DFT results

formula & space group & system & functional & remark & result \\
\hline
MgYIr2Ga2 & P-3m1 & -1% biaxial strain in the (0001) plane & HSE06 hybrid DFT & - & lowest optical-branch frequency at the BZ center (negative for an imaginary mode) 83.17 1/cm \\
Cd2Al2S2Se3 & P-3m1 & - & DFT-LDA & - & lowest optical-branch frequency at the BZ center (negative for an imaginary mode) 36.88 1/cm \\
D03 trimanganese silicide & - & -1.2% uniaxial strain along [001] & r2SCAN meta-GGA & doubtful & lowest optical-branch frequency at the BZ center (negative for an imaginary mode) 279.3 1/cm \\
BaNiZnBr6 & P312 & - & WC & - & lowest optical-branch frequency at the BZ center (negative for an imaginary mode) 32.01 1/cm \\
AlGa$_{2}$P$_{2}$N & Imm2, No. 44 & - & MACE-MPA-0 (machine-learned potential) & - & lowest optical-branch frequency at the BZ center (negative for an imaginary mode) 109.3 1/cm \\
MgNiCuZn & F-43m & at 5 GPa & PET-OMat-S (machine-learned potential) & - & lowest optical-branch frequency at the BZ center (negative for an imaginary mode) 144.8 1/cm \\
NiCoB$_{2}$ & Amm2, No. 38 & - & DFT (PBEsol) & - & lowest optical-branch frequency at the BZ center (negative for an imaginary mode) 242.6 1/cm; electron-phonon coupling parameter 0.348; mean free path of electrons at 300 K 6.001 nm \\
AlVO4 & F-43m & - & PET-OMat-S+D3(BJ) (machine-learned potential) & - & lowest optical-branch frequency at the BZ center (negative for an imaginary mode) 47.43 1/cm \\
Li2TlRhO4 & P2/m & - & SevenNet-0 (machine-learned potential) & - & lowest optical-branch frequency at the BZ center (negative for an imaginary mode) -151.9 1/cm \\
AgCu & Pmmn, No. 59 & - & EAM (force field) & - & lowest optical-branch frequency at the BZ center (negative for an imaginary mode) 76.98 1/cm \\
PdPtYLa & Amm2, No. 38 & - & DFT (PBEsol) & - & lowest optical-branch frequency at the BZ center (negative for an imaginary mode) 69.38 1/cm; electron-phonon coupling parameter 0.325; mean free path of electrons at 300 K 7.052 nm \\
Cd$_{2}$HgSSe$_{2}$ & P3m1, No. 156 & - & r2SCAN meta-GGA & - & lowest optical-branch frequency at the BZ center (negative for an imaginary mode) -94.72 1/cm \\
gallium oxide & Pbcn, No. 60 & -0.5% biaxial strain in the (010) plane & DFT (PBEsol) & - & lowest optical-branch frequency at the BZ center (negative for an imaginary mode) 135.2 1/cm \\
Al$_{2}$Ga$_{2}$As$_{3}$Sb & C2, No. 5 & -1% biaxial strain in the (001) plane & HSE06 hybrid DFT & - & lowest optical-branch frequency at the BZ center (negative for an imaginary mode) 79.86 1/cm \\
Zr$_{4}$Si$_{2}$CN & P$\bar{3}$m1, No. 164 & -1.5% biaxial strain in the (0001) plane & MACE-MPA-0 (machine-learned potential) & - & lowest optical-branch frequency at the BZ center (negative for an imaginary mode) 83.45 1/cm \\
AlIn$_{3}$As$_{2}$Sb$_{2}$ & P3m1, No. 156 & at 2 GPa & r2SCAN meta-GGA & - & lowest optical-branch frequency at the BZ center (negative for an imaginary mode) 25.44 1/cm \\
Cu$_{3}$Ti$_{2}$ & C2/m, No. 12 & - & DFT (PBEsol) & - & lowest optical-branch frequency at the BZ center (negative for an imaginary mode) 132.7 1/cm \\
Ga$_{4}$B$_{2}$As$_{3}$Sb$_{3}$ & P3m1, No. 156 & +1% biaxial strain in the (0001) plane & r2SCAN meta-GGA & - & lowest optical-branch frequency at the BZ center (negative for an imaginary mode) 35.50 1/cm \\
MnNa$_{3}$H$_{6}$ & R$\bar{3}$, No. 148 & -2.4% biaxial strain in the (11-20) plane & HSEsol & - & lowest optical-branch frequency at the BZ center (negative for an imaginary mode) 92.69 1/cm \\
In$_{4}$CdP$_{4}$Se & R3m, No. 160 & - & MACE-MPA-0 (machine-learned potential) & - & lowest optical-branch frequency at the BZ center (negative for an imaginary mode) 30.17 1/cm \\
CdSrAsI & R$\bar{3}$m, No. 166 & -1% biaxial strain in the (0001) plane & HSE06+D3(BJ) & - & lowest optical-branch frequency at the BZ center (negative for an imaginary mode) 32.39 1/cm \\
Mg2PtSi2 & P4/mbm & - & PET-OMAD-S (machine-learned potential) & - & lowest optical-branch frequency at the BZ center (negative for an imaginary mode) 30.38 1/cm \\
NbHfSi$_{2}$C$_{4}$ & P3m1, No. 156 & - & MACE-MPA-0 (machine-learned potential) & - & lowest optical-branch frequency at the BZ center (negative for an imaginary mode) 43.63 1/cm \\
ordered Sc$_{0.75}$Ga$_{0.25}$N & I4/mmm, No. 139 & at 2.5 GPa & PET-OMat-S+D3(BJ) (machine-learned potential) & - & lowest optical-branch frequency at the BZ center (negative for an imaginary mode) 111.7 1/cm \\